Calculated properties

Ca3TaNb3N8 [R-3m, No. 166], P_N defect (3-fold site), P doping level: 12.5% / MN15-L / density of states within about 0.4 eV of the Fermi level 0.257 states/eV per atom
ordered Hf0.75Zr0.25N [C2/c, No. 15] / r2SCAN / density of states within about 0.4 eV of the Fermi level 0.292 states/eV per atom